DFT results

HSE06-D3(BJ)//r2SCAN+rVV10 run on bare α-Al2O3(0001), reaction Ti(OiPr)4 → Ti(OiPr)3* + OiPr* (dissociative adsorption), computational cell spanning 1.37 nm^2 finished: calculated pre-reaction bandgap of the thin slab with surface states included = 6.16 eV, highest occupied level of the slab relative to the vacuum level before the reaction = -7.43 eV, E_LUMO − E_vac of the slab before reaction = -1.27 eV, calculated thin-slab band gap including surface states with the products adsorbed = 3.73 eV